{"compound": "O interstitial in an Mo(110)/amorphous Al2O3/Mo(110) stack", "system": "in the electrode, 3.3 Å from interface 1, 8.9×10¹³ cm⁻²", "method": "r2SCAN", "remark": "one site in one model", "shortest bond length of the O atom, to Mo [Å]": 1.97, "Bader charge of the O atom [e]": -1.29}